Compound	Space group	System	Functional	Remark	Result
gas-phase reaction Ti(N(CH3)2)2Cl2 → Ti(CH3NCH2)(N(CH3)2)Cl2 + H	-	-	rev-vdW-DF2//PBE0-D3(BJ)	not checked against measurements	reaction enthalpy at 298 K 343.9 kJ/mol
zinc blende Si0.5Ge0.5	-	Ta_Si, an ordered alloy, charge +1, atom: Ge with 3 Si at 2.46 to 3.11 Å, 1 Ta at 2.64 Å and 1 Ge at 2.75 Å, 1.7 Å from the defect	r²SCAN ΔSCF	such values missed their lab check; one k-point can split like atoms by about 0.3 eV	core-level Ge 2p binding-energy shift (relative to the perfect crystal) -0.10 eV; initial-state part of the Ge 2p shift (relative to the perfect crystal) 0.02 eV; final-state (screening) part of the Ge 2p shift (relative to the perfect crystal) -0.12 eV
nitrogen vacancy (V_N) in the vicinity of the Al2O3/GaN(0001) interface	-	6.1 Å into the GaN from interface 2, the N face, (000-1), of GaN against Al2O3, at a site bonded to 4 Ga, Fermi level at the VBM of GaN, against N2 molecules	HISS	one site in one model; not converged with the cell's size; not checked against measurements	formation energy (charge +3) -1.23 eV
Σ85 (920)[001] symmetric tilt grain boundary in fcc Cu	-	-	PBEsol + Landauer transport	the same calculation in r2SCAN missed its lab check	specific resistance 0.121 fΩ m²; mean electron reflection probability 12.1 %; Landauer conductance per area 0.9994 ×10¹⁵ S/m²
Σ41 (443)[1-10] symmetric tilt grain boundary in diamond-cubic Si	-	-	HSE06	from thin grains and few k-points, so it can be tenths of an eV off; the cell has a built-in field	theoretical band gap 1.19 eV; highest occupied level relative to the bulk valence band maximum -0.06 eV; lowest empty level relative to the bulk conduction band minimum 0.00 eV
gas-phase dissociative ionization e⁻ + Zr(MeCp)2Me(OMe) → Zr(MeCp)2(OMe) + CH3⁺ + 2 e⁻	-	-	ωB97M-V//ωB97X-D3(BJ)	not checked against measurements	thermochemical threshold energy at 0 K 12.28 eV
amorphous Si3N4 with 4.3 NH2 and 4.3 NH per nm²	-	reaction [C5H7O2]* + Hf(OiPr)4 → OiPr* + [C5H7O2]Hf(OiPr)3 (Hf(OiPr)4 = tetraisopropoxohafnium) at a full inhibitor layer of acetylacetone (enol) (bound by Hacac + NH2* → C5H7O2* + NH3; 3.4 per nm²), less one molecule per cell,, 1.16 nm² cell, gas at 10 Pa	transition-state theory on rev-vdW-DF2//r²SCAN+rVV10	not checked against measurements; crowded by its periodic images; its edge-sharing tetrahedra may be unusually reactive; one patch of a glass that a learned potential made; the slab has a lower form; with estimated vibrations	log10 of the rate constant of the reaction from the adsorbed state in s⁻¹ (250 °C) -16.3
a-InGaZnO (In:Ga:Zn = 4:2:3)	-	O atom (bonded to 2 In and 1 Ga; 3.11 Å from the defect) at an O vacancy holding one H (charge +1; as H on metal; the missing O was bonded to 1 In, 1 Ga and 1 Zn; nearest metals Ga at 1.9 Å, Zn at 2.3 Å, In at 2.6 Å, Zn at 3.0 Å and In at 3.5 Å)	r²SCAN	such values missed their lab check; a learned potential made the glass	quadrupole coupling C_Q of ¹⁷O 4.39 MHz; field-gradient asymmetry η 0.01
a-InGaZnO (In:Ga:Zn = 5:1:6)	-	Zn atom (bonded to 4 O at 1.87 to 2.11 Å), defect-free, quenched sample 3	LAK on r²SCAN geometries	such values missed their lab check; a learned potential made the glass	quadrupole coupling C_Q of ⁶⁷Zn -20.9 MHz
Mo	Im-3m	P trapped at a vacancy, P next to 14 Mo	r²SCAN	-	vibrational energy ħω of P in the fixed host (lowest of three modes) 20 meV; vibrational energy ħω of P in the fixed host (middle of three modes) 20 meV; vibrational energy ħω of P in the fixed host (highest of three modes) 20 meV
NiCl2(10-14)	-	reaction Ni(THF)2* + 2 Cl* → Ni vacancy + NiCl2(THF)2(g) at a top Ni atom (originally bonded to 5 Cl), 1.44 nm² cell	r²SCAN+rVV10	not checked against measurements	desorption energy of the etch product 2.50 eV
amorphous SiO2 with 4.1 OH groups/nm²	-	C atom (in C2H5S; bonded to 2 H, C and S) of the adsorbed product of the step OH* + EtSH → SEt* + H2O, coverage 0.69 per nm²	r²SCAN ΔSCF on r²SCAN+rVV10 geometries	its lab check passed, but had no case like this; one small patch, and a learned potential made the glass; the surface is metastable, as it has a lower form; the product may have lower forms	core-level C 1s binding energy (from the vacuum level of the adsorbate-free surface, calibrated to one measured line) 291.19 eV
interstitial H in amorphous In-Ga oxide (In:Ga = 1:1)	-	charge -1, with H bonded to Ga at 1.60 Å, In at 1.92 Å, and 2.37 Å from the nearest O	r²SCAN	a learned potential made the glass; this method's wavenumbers just missed their lab check	highest harmonic wavenumber of H 2012 cm-1; Bader charge of H -0.49 e
Ta adatom on free-standing single-layer 1H-MoS2 with a 21.8° tilt boundary of 5- and 7-fold rings containing Mo-Mo bonds	-	-	r²SCAN+rVV10	this method missed its lab check	binding energy (at its deepest site, against the free atom, positive if bound) 7.68 eV; energy relative to the free atom (at the transition state for passing through) -6.55 eV; energy relative to bulk Ta (at its deepest site) 0.63 eV; energy relative to bulk Ta (at the transition state for passing through) 1.76 eV; energy relative to an adatom on the pristine sheet (at its deepest site) -4.56 eV; energy relative to an adatom on the pristine sheet (at the transition state for passing through) -3.43 eV
isolated system of one neutral sodium atom and one neutral iridium atom	-	lowest electronic state found, head-on collision, by centre-of-mass energy	scalar-relativistic CCSD(T)	not checked against measurements; lacks spin-orbit coupling, which matters here	distance of closest approach (at 1 eV) 1.882 Å; distance of closest approach (at 3 eV) 1.746 Å; distance of closest approach (at 10 eV) 1.501 Å; distance of closest approach (at 30 eV) 1.254 Å; distance of closest approach (at 100 eV) 0.997 Å
dissociation step *Al(CH3)2 → *Al(CH3) + *CH3 on the (10-15) facet of Ru	-	-	RPBE//rev-vdW-DF2	this method puts whole depositions too far uphill	reaction energy (each species adsorbed separately) -0.67 eV
H penetration TS at CoSi2(110) (Co/Si-terminated)	-	1.2 H atoms/nm², between its most stable site on the surface and that up to 2.15 Å deep	rev-vdW-DF2	-	height of H above the clean surface's top atoms -0.70 Å; distance from H to the nearest Co 1.56 Å; distance from H to the nearest Si 1.88 Å; Bader charge of H -0.25 e
Pca2₁ ZrO2 with 12.5% Nb on cation sites and 6.25% N on anion sites	-	stress-free, one quasi-random Zr28Nb4O60N4 cell, uniform polarization reversal with the polar and spacer layers swapping roles	LDA	the same calculation in r2SCAN+rVV10 missed its lab check; real films switch at far lower fields	intrinsic coercive field from the path's steepest slope (forward) 11.2 MV/cm; intrinsic coercive field from the path's steepest slope (backward) 8.6 MV/cm
an interstitial N2 molecule in amorphous In-Ga-Zn oxide (In:Ga:Zn = 3:1:2)	-	at a site beside a void where it rests at charge 0 as an N2 molecule, with N bonded to Zn at 2.48 Å, and N bonded to no metal, Fermi level at the conduction band minimum, against N2 gas	HSE06	a learned potential made the glass; not checked against measurements; without dispersion; one site in one model; includes a lasting rearrangement of the glass	formation energy (charge 0) 2.05 eV
Pca2₁ ZrO2 with 3.12% Gd on cation sites and 1.56% F on anion sites	-	stress-free, one quasi-random Zr31GdO63F cell	HSE06	not checked against measurements	lattice constant a 5.280 Å; lattice constant b 5.070 Å; lattice constant c 5.099 Å
near-interfacial V_O defect with one N atom added, a-Al2O3 on a-In3GaZn2O8	-	0.4 Å into the amorphous Al2O3 from interface 2	TASK	one site in one model; a metastable level in HSE06; includes a wider rearrangement of the stack; the same calculation in HSE06 missed its lab check	transition level above valence band of amorphous In3GaZn2O8 (+4/+3) 0.79 eV; transition level above valence band of amorphous In3GaZn2O8 (+3/+2) 0.42 eV; transition level above valence band of amorphous In3GaZn2O8 (+2/+1) 1.92 eV
dissociative electron attachment to gas-phase HfOI2 yielding O⁻ and HfI2	-	-	CCSD(T)//ωB97X-D3(BJ)	not checked against measurements	thermochemical threshold energy at 0 K 6.09 eV
wurtzite beryllium monoxide	-	Vac_O, charge -2, atom: Be with 3 O at 1.60 to 1.71 Å and 3 Be at 2.11 to 2.23 Å, 2.1 Å from the defect	HSE06 ΔSCF on r²SCAN geometries	such values missed their lab check, which had only other elements	core-level Be 1s binding-energy shift (relative to the perfect crystal) -3.24 eV
bare Al(111)	-	C atom (bonded to 3 H and Al; one of 2 alike) of intact adsorbed AlMe2Cl, coverage 0.91 per nm²	RPBE ΔSCF on r²SCAN+rVV10 geometries	not checked against measurements	core-level C 1s binding-energy shift (relative to C bonded to 3 H and Al in gaseous AlMe2Cl, after adding the adsorbate-free surface's work function) -2.55 eV
amorphous InGaZnO4 of low density (5.53 g/cm³)	-	O atom (neighbours Ga at 1.81 Å (which has 4 O), Zn at 1.95 Å (5 O), In at 2.16 Å (5 O); 3.08 Å from the defect) at an O vacancy holding one H (charge +1; as H on metal; the missing O was bonded to 2 In, 1 Ga and 1 Zn; nearest metals Ga at 1.8 Å, In at 2.2 Å, In at 2.6 Å, Zn at 3.6 Å and Zn at 3.7 Å)	HSE06 on r²SCAN geometries	such values missed their lab check; a learned potential made the glass; includes a lasting rearrangement of the glass	quadrupole coupling C_Q of ¹⁷O 5.35 MHz; field-gradient asymmetry η 0.78
reaction Ti(CH3CH(CH3)O)3(CH3C(CH3)O)* → Ti(CH3CH(CH3)O)3* + CH3C(CH3)O* on N/Ti-terminated TiN(100)	-	-	harmonic transition-state theory on r²SCAN+rVV10//rev-vdW-DF2	the same calculation in rev-vdW-DF2 missed its lab check on barriers	log10 of the forward rate constant in s⁻¹ (200 °C) -4.6; log10 of the forward rate constant in s⁻¹ (300 °C) -0.9; log10 of the forward rate constant in s⁻¹ (400 °C) 1.6; log10 of the backward rate constant in s⁻¹ (300 °C, per site at unit coverages) 8.4
La-substituted polar orthorhombic Hf0.5Zr0.5O2 with La on 6.25% of cation sites and 1.56% of the O sites vacant to compensate it	-	stress-free, one quasi-random Hf15Zr15La2O63 cell	PBEsol	not checked against measurements	lattice constant a 5.271 Å; lattice constant b 5.060 Å; lattice constant c 5.101 Å
crystalline InGaZnO4 (R3m) at a substitutional Hf doping level of 3.1×10²¹/cm³ (In-site fraction 25%)	-	crystal with Ga and Zn in separate layers, periodic array of neutral dopants, at the undoped r2SCAN lattice, no spin-orbit coupling	TASK on r²SCAN geometries	not checked against measurements	number of free electrons per dopant 1
Hf-doped stepped Rh(211) (one substitutional dopant in the top plane)	-	-	rev-vdW-DF2	-	height of Hf above the clean surface's top atoms 0.10 Å; displacement of Hf from the lattice site 0.16 Å; distance from Hf to the nearest Rh 2.60 Å; Bader charge of Hf 1.42 e; largest displacement of a host atom 0.06 Å
substitutional O on the S site in a freestanding puckered GeS monolayer	-	-	r²SCAN+rVV10	the carrier is lower when delocalised; the same atoms are lower as another defect; such values missed their lab check	transition level above valence band (+2/0) -1.10 eV; transition level below conduction band (+2/0) 3.08 eV; transition level relative to the vacuum level (+2/0) -6.44 eV
N on O's site in amorphous In-Zn oxide (In:Zn = 5:1)	-	at an O site originally bonded to Zn at 1.97 Å, Zn at 2.01 Å, In at 2.16 Å, In at 2.18 Å, Fermi level at the conduction band minimum, against ½N2 and ½O2	HSE06 (relaxed in HSE06)	a learned potential made the glass; not checked against measurements, and a related check on crystals missed; one site in one model	formation energy (charge +1) 5.04 eV; formation energy (charge 0) 4.93 eV; formation energy (charge -1) 4.37 eV
ordered Hf0.5Zr0.5O2	#7	Ga_Hf, net spin 0 μB at charge -1 and 1 μB at charge -2	HSE06	one charge is never the lowest (negative U); from an extrapolated curve; such barriers missed their lab check, and real ones can be far lower	classical capture barrier from the configuration-coordinate curves (electron capture at charge -1) 0.25 eV; Marcus capture barrier (electron capture at charge -1) 0.24 eV